PET-OMat-S (machine-learned potential) predicts that wurtzite magnesium telluride (under +3.6% shear between [1-100] and [11-20]) has an energy difference ΔE with respect to the unstrained lattice of 1.544 meV per atom and a τ of 0.415 GPa.
DFT-PBEsol predicts that K3TeO3F3 (space group R3, rhombohedral) (biaxially strained by -1.5% in the (0001) plane) has an energy difference ΔE with respect to the unstrained lattice of 1.839 meV per atom and an avg. in-plane stress (+ = tension) of -1.005 GPa.
PET-OMAD-S (machine-learned potential) gives NiRu7 (space group P-6m2, hexagonal) (biaxially strained by -0.5% in the (10-10) plane) an energy difference ΔE with respect to the unstrained lattice of 1.263 meV per atom and an avg. in-plane stress (+ = tension) of -3.128 GPa.
DFT-r2SCAN gives Pd7In (space group I4/mmm) (-4.5% uniaxial strain along [001]) (remark: doubtful) an energy difference ΔE with respect to the unstrained lattice of 6.273 meV per atom.
MACE-MPA-0 (machine-learned potential) gives FeCo4Ga3 (space group R-3m, rhombohedral) (biaxially strained by -2% in the (0001) plane) an energy difference ΔE with respect to the unstrained lattice of 12.57 meV per atom and an avg. in-plane stress (+ = tension) of -8.741 GPa.
PET-OMat-S+D3(BJ) (machine-learned potential) gives ordered Ta1.5Nb0.5O5 (space group P1, triclinic) (uniaxial [100] strain of -3%) an energy difference ΔE with respect to the unstrained lattice of 5.318 meV per atom and a uniaxial tensile stress (negative in compression) of -4.651 GPa.
PET-OMat-S (machine-learned potential) predicts that GdMnRuGe2 (space group I-4m2, tetragonal) (biaxially strained by +3% in the (001) plane) has an energy difference ΔE with respect to the unstrained lattice of 13.94 meV per atom and an avg. in-plane stress (+ = tension) of 4.046 GPa.
DFT-PBEsol gives Pb2YNbO6 (space group C2/m, monoclinic) (+2.4% biaxial strain parallel to (001), zero out-of-plane strain) (remark: doubtful: two programs disagree under PBEsol) an energy difference ΔE with respect to the unstrained lattice of 15.01 meV per atom.
DFT-PBEsol predicts that PbO2 (space group Pnma) (+1.5% biaxial strain in the (010) plane) has an energy difference ΔE with respect to the unstrained lattice of 2.838 meV per atom and an avg. in-plane stress (+ = tension) of 2.537 GPa.
PET-MAD-S 1.6 (machine-learned potential) gives Na5H4F (space group R-3m, rhombohedral) (+1% biaxial strain parallel to (0001), zero out-of-plane strain) an energy difference ΔE with respect to the unstrained lattice of 0.523 meV per atom and an avg. in-plane stress (+ = tension) of 0.621 GPa.
EAM (force field) gives Heusler TiCo2Al (space group Fm-3m) (+2% uniaxial strain along [001]) an energy difference ΔE with respect to the unstrained lattice of -0.480 meV per atom and a uniaxial tensile stress (negative in compression) of -0.589 GPa.
SevenNet-l3i5+D3(BJ) (machine-learned potential) predicts that Te2O2SeS (space group Pm) (-1% biaxial strain in the (001) plane) (remark: doubtful: it relaxed to a cell whose proportions differ from the given one's by over 8%) has an energy difference ΔE with respect to the unstrained lattice of 0.703 meV per atom and an avg. in-plane stress (+ = tension) of -0.653 GPa.